Calculated properties

formula; system; functional; remark; ΔBE(Hf 4f7/2) vs. the substrate peak [eV]
OH-terminated m-HfO2(-111) (terminal OH: 2.3 nm⁻², bridging OH: 2.3 nm⁻²); "surface Hf atom (bonded to 6 O, and to Cl of the adsorbate; 1.6 Å below the adsorbate-free surface's top heavy atom) beside the adsorbed product of the step O-H* + HfCp2Cl2 → O-Hf(C5H5)2Cl* + HCl, 0.76 nm⁻² coverage"; PBEsol ΔSCF on r²SCAN+rVV10 geometries; "its lab check passed, but had no case like this; the product may have lower forms; less sure for a transition metal in a compound"; 0.23